Calculated properties

Q: What does r²SCAN give for Rh3Tl2Pb (space group P-6m2, hexagonal)?
A: The magnetic moment per atom is 0.00 μB per atom.

Task: estimate the r²SCAN result for TlCrF3 (space group I4/mcm, tetragonal).
Answer: density ρ 6.79 g/cc, energy above the convex hull of competing phases 59 meV/atom and cohesive energy per atom 4.07 eV/atom